Computed values

According to rev-vdW-DF2, (CH₃)₃CNH₂* on F-precovered Ru(0001), 11.8 F nm⁻² (surface cell area 1.02 nm²) has a shortest interfacial N–Ru bond, adsorbate N to surface Ru of 2.23 Å, a longest C–C bond in the adsorbed species of 1.54 Å and an intra-adsorbate C–N bond length of 1.54 Å.